Q: What does r2SCAN meta-GGA give for a defect pair of Mg on the Ga site and B on the Ga site (Mg<sub>Ga</sub>–B<sub>Ga</sub>) in wurtzite GaN (charge -1, C1 symmetry, local vibrational mode: the 3rd highest of 8) (remark: may lie within the host's longitudinal optical band)?
A: The isotope shift of the harmonic wavenumber (¹⁰B in place of ¹¹B at the defect's B) is 10.8 cm-1.